Calculated properties

Formula, Space group, Case, Method, Remark, Result
zincblende ZnS, "F-43m, No. 216", "Pb_Zn defect, in its lowest form at each charge", DD-r2SCAN, not checked against measurements, relaxation volume (charge 0) 23.9 Å³; slope of the formation energy with tensile biaxial strain in the (001) plane (charge 0) -95 meV/%; slope of the formation energy with tensile strain under uniaxial stress along [110] (charge 0) -49 meV/%
β-Si3N4(0001) functionalized with NH2 at 6.0/nm² and NH at 6.0/nm², -, "band of the rock of NH2 bonded to Si (5 modes per cell) at the reacting site before the step Ru(dmbd)(CO)3 → Ru(dmbd)(CO)2* + CO (dmbd = 2,3-dimethylbutadiene), 1.5 nm² cell", r2SCAN+rVV10, not checked against measurements, "infrared intensity (per cell, field normal to the surface) 9.2 km/mol"
clean CoSi2(111) with the surface stacking sequence Si/Co/Si, -, "surface Co atom (bonded to 7 Si, and to I of the adsorbate; 0.5 Å below the adsorbate-free surface's top heavy atom; one of 3 alike) beside reacted SiI4 (split into I2Si (on Co and Si) and 2 × I (on Co and Si)), coverage 0.91 per nm²", PBEsol ΔSCF on r2SCAN+rVV10 geometries, "its lab check passed, but had no case like this; its calibration, in a metal, may not carry over; other products may be lower", "core-level Co 2p3/2 binding energy (from the Fermi level, calibrated to one measured line) 778.47 eV"
"rearranged form of bare C54-TiSi2(001), after adsorbing 15.3 F per nm²", -, "reaction 1/2 F2(g) → F(surface), 1.57 nm² cell", r2SCAN+rVV10, "not checked against measurements; a rebuilt layer, which a real surface needn't reach", mean reaction energy (from zero up to this coverage) -4.41 eV; mean reaction energy (from 11.5 per nm² up to this coverage) -4.37 eV